Calculated properties

monoclinic ZrO2 in P21/c, defect pair of a H interstitial and a H interstitial, +1 charge state, S = 1/2, symmetry close to C1
functional: DD-PBE0 on HSE06 geometries
remark: this charge is never the stable one
sum of H atomic spin populations: 0.01 electrons
sum of O atomic spin populations: 0.29 electrons
sum of Zr atomic spin populations: 0.69 electrons